TbPd2PtSi in P4mm
functional: DFT-PBEsol
full-QHA α<sub>V</sub>/3 at room temperature (PBEsol): 11.5 10⁻⁶/K
magnitude ratio of negative to positive mode contributions to the CTE at room temperature (PBEsol): 0.0 %
mismatch of mean α<sub>L</sub>(300–1000 K) with 8 × 10⁻⁶ K⁻¹ (DFT-PBEsol): 3.2 10⁻⁶/K

NaYGa4 in P-6m2
functional: DFT-r2SCAN
magnetic moment per atom: 0.00 μ_B/atom